At the PBEsol level, BaSr3SeTe3 (Amm2, orthorhombic) (+1% biaxial strain in the (010) plane) shows a hole eff. mass (directional harmonic avg.) of 0.372 m_0, an E_strain of 2.029 meV per atom and a mean in-plane stress σ_∥ (positive = tensile) of 0.900 GPa.
At the PBEsol level, Rb2CdGeSe4 (I-4, tetragonal) shows a hole eff. mass (directional harmonic avg.) of 0.646 m_0 and a median energy of optical excitations of 4.785 eV.